{"compound": "gaseous MnBr(CO)", "system": "name: bromo(carbonyl)manganese", "method": "binary-encounter-Bethe (BEB) theory on G0W0 levels//ωB97X-D3(BJ)", "remark": "not checked against measurements", "total ionisation cross section σ_ion for 8 eV electrons [Å²]": 0.0404, "total ionisation cross section σ_ion for 10 eV electrons [Å²]": 0.194, "total ionisation cross section σ_ion for 12 eV electrons [Å²]": 0.942, "total ionisation cross section σ_ion for 15 eV electrons [Å²]": 2.41, "total ionisation cross section σ_ion for 20 eV electrons [Å²]": 4.69, "total ionisation cross section σ_ion for 30 eV electrons [Å²]": 7.88}
{"compound": "gaseous HfF(OH)2", "system": "name: fluorodihydroxohafnium", "method": "binary-encounter-Bethe (BEB) theory on G0W0 levels//ωB97X-D3(BJ)", "remark": "not checked against measurements", "total ionisation cross section σ_ion for 8 eV electrons [Å²]": 0.195, "total ionisation cross section σ_ion for 10 eV electrons [Å²]": 0.572, "total ionisation cross section σ_ion for 12 eV electrons [Å²]": 0.881, "total ionisation cross section σ_ion for 15 eV electrons [Å²]": 1.86, "total ionisation cross section σ_ion for 20 eV electrons [Å²]": 3.84, "total ionisation cross section σ_ion for 30 eV electrons [Å²]": 6.57}